Calculated properties

r²SCAN predicts that a dilute Sn solute in Co3NiSi4 in R3 has a solution energy of Sn on the Si site of 2.18 eV, a ΔH<sub>sol</sub>(Sn on Si site) at saturation of 2.18 eV and a volume change per Sn atom substituting for Si of 9.8 Å³.